Simulation summary

Calculations on Al$_{3}$Ga$_{3}$N$_{5}$P (space group Pmm2, orthorhombic) (uniaxially strained by -1.5% along [010], zero transverse strain) with r²SCAN yield an energy relative to the unstrained cell of 2.939 meV/atom and a uniaxial stress, positive in tension of -5.026 GPa.

With SOGGA, we obtain for Hf6NiGa2 (space group P-62m) (-1.5% uniaxial strain along [0001]) (remark: doubtful) an energy relative to the unstrained cell of 2.304 meV/atom.

Calculations on C$_{8}$H$_{8}$N$_{18}$O$_{8}$ (space group P$\bar{1}$, triclinic) ((001) plane strained biaxially by +2%, remaining dimensions unchanged) with r2SCAN+D3(BJ) yield an energy relative to the unstrained cell of 1.063 meV/atom and a mean in-plane stress, positive in tension of 0.844 GPa.

Calculations on CdZnSe2 (space group P3m1) (-3.6% biaxial strain in the (0001) plane) with Stillinger-Weber (force field) yield an energy relative to the unstrained cell of 26.41 meV/atom and a mean in-plane stress, positive in tension of -4.619 GPa.

Calculations on Mo3WO12 (space group Cm) (+3% biaxial strain in the (001) plane) with r2SCAN+rVV10 yield an energy relative to the unstrained cell of 16.23 meV/atom and a mean in-plane stress, positive in tension of 6.698 GPa.

Calculations on RhTl$_{2}$F$_{6}$ (space group Fm$\bar{3}$m, cubic) (uniaxial [110] strain of -2%) with PET-OMat-S (machine-learned potential) yield an energy relative to the unstrained cell of 0.259 meV/atom and a uniaxial stress, positive in tension of -0.231 GPa.

Calculations on SnHgCu$_{2}$S$_{4}$ (space group I$\bar{4}$2m, tetragonal) (under biaxial strain of -2% in the (001) plane) with PET-OMat-S (machine-learned potential) yield an energy relative to the unstrained cell of 3.877 meV/atom and a mean in-plane stress, positive in tension of -1.464 GPa.

Calculations on InGa6N4As3 (space group R3m) (+1% biaxial strain in the (0001) plane, other dimensions held) with MACE-MPA-0 (machine-learned potential) yield an energy relative to the unstrained cell of 1.800 meV/atom and a mean in-plane stress, positive in tension of 1.677 GPa.

With SevenNet-l3i5+D3(BJ) (machine-learned potential), we obtain for tetradymite (Bi$_{2}$Te$_{2}$S) (shear strain of +6.75% between the [1$\bar{1}$00] and [0001] directions) an energy relative to the unstrained cell of 8.873 meV/atom and a shear stress of 1.233 GPa.

Calculations on hcp Fe (space group P63/mmc) (+3% uniaxial strain along [1-100], other dimensions held) with PET-OMat-S (machine-learned potential) yield an energy relative to the unstrained cell of 9.682 meV/atom and a uniaxial stress, positive in tension of 9.898 GPa.

With LDA, we obtain for CdAs$_{2}$ (space group I4$_{1}$22, tetragonal) (under biaxial strain of +1% in the (110) plane) an energy relative to the unstrained cell of 1.650 meV/atom and a mean in-plane stress, positive in tension of 1.118 GPa.

With PET-OMat-S (machine-learned potential), we obtain for FeMoV$_{6}$ (space group P4/mmm, tetragonal) (under biaxial strain of +2.4% in the (001) plane) an energy relative to the unstrained cell of 15.07 meV/atom and a mean in-plane stress, positive in tension of 7.417 GPa.

With PET-MAD-S 1.6 (machine-learned potential), we obtain for Sc$_{4}$Te$_{3}$Se (space group Cmmm, orthorhombic) (uniaxial [100] strain of -2.4%) an energy relative to the unstrained cell of 3.160 meV/atom and a uniaxial stress, positive in tension of -1.746 GPa.

With PBEsol, we obtain for SiGe (space group P$\bar{6}$m2, hexagonal) (under biaxial strain of -1.5% in the (10$\bar{1}$0) plane) an energy relative to the unstrained cell of 5.785 meV/atom and a mean in-plane stress, positive in tension of -2.915 GPa.

With PET-MAD-S 1.6 (machine-learned potential), we obtain for TiHfGe$_{2}$O$_{8}$ (space group I$\bar{4}$, tetragonal) (under biaxial strain of +1.6% in the (001) plane) an energy relative to the unstrained cell of 7.623 meV/atom and a mean in-plane stress, positive in tension of 7.538 GPa.

Calculations on CdLaCsTe$_{3}$ (space group Cmcm, orthorhombic) (uniaxial [100] strain of +1.5%) with r²SCAN yield an energy relative to the unstrained cell of 1.006 meV/atom and a uniaxial stress, positive in tension of 0.557 GPa.

Calculations on Nb$_{2}$SrBa$_{3}$O$_{9}$ (space group P6$_{3}$/mmc, hexagonal) (under biaxial strain of +1% in the (0001) plane) with PBEsol yield an energy relative to the unstrained cell of 1.487 meV/atom and a mean in-plane stress, positive in tension of 1.675 GPa.

Calculations on A15 AuZr$_{3}$ (under biaxial strain of -1.5% in the (111) plane) with PBEsol (remark: doubtful) yield an energy relative to the unstrained cell of 5.103 meV/atom.

With SevenNet-0 (machine-learned potential), we obtain for Ti$_{4}$O$_{5}$ (space group I4/m, tetragonal) ((001) plane strained biaxially by +2%, remaining dimensions unchanged) an energy relative to the unstrained cell of 9.525 meV/atom and a mean in-plane stress, positive in tension of 7.075 GPa.

Calculations on WGe2 (space group I4/mmm) (+2.4% biaxial strain in the (110) plane, other dimensions held) with MACE-MPA-0 (machine-learned potential) yield an energy relative to the unstrained cell of 21.70 meV/atom and a mean in-plane stress, positive in tension of 8.600 GPa.

With PET-MAD-S 1.6 (machine-learned potential), we obtain for ZnSc$_{2}$Sb$_{4}$ (space group P$\bar{4}$m2, tetragonal) (under biaxial strain of -0.8% in the (001) plane) an energy relative to the unstrained cell of 1.017 meV/atom and a mean in-plane stress, positive in tension of -0.845 GPa.

With LDA, we obtain for Ag (space group Fm-3m) (+0.75% biaxial strain in the (111) plane) (remark: doubtful: the k-mesh, or the interpolation on it, may be too coarse) an energy relative to the unstrained cell of 1.247 meV/atom and a mean in-plane stress, positive in tension of 1.630 GPa.

With MACE-MPA-0 (machine-learned potential), we obtain for Al$_{6}$CuAgNi$_{2}$ (space group P3m1, trigonal) (shear strain of +4.5% between the [0001] and [11$\bar{2}$0] directions) an energy relative to the unstrained cell of 5.650 meV/atom and a shear stress of 2.665 GPa.

Calculations on Hg$_{7}$Se$_{5}$Te$_{2}$ (space group R3m, rhombohedral) ((0001) plane strained biaxially by +1.5%, remaining dimensions unchanged) with PBEsol yield an energy relative to the unstrained cell of 4.442 meV/atom and a mean in-plane stress, positive in tension of 1.525 GPa.